Calculated properties

Formula & Space group & System & Functional & Calculated band gap Eg [eV] \\
\hline
cubic Gd3AlC & Pm-3m & - & PBEsol+SOC & 0.0 \\
hexagonal BaPdP & P6_3/mmc & - & LDA & 0.0 \\
AlNbO4 & I41md & - & mBJ & 3.2 \\
WTiN & C2/m & on the lattice of WMoN & HSE06 & 0.0 \\
orthorhombic La2InGa3Al4 & Amm2 & - & HSE12s & 0.0 \\
rhombohedral Ba2BiI & R-3m & - & r2SCAN0 & 2.3 \\
TiGeSi & F222 & - & HISS & 0.0 \\
SbS & P-3m1 & +2.25% shear strain between [11-20] and [0001] & rVV10 & 0.0 \\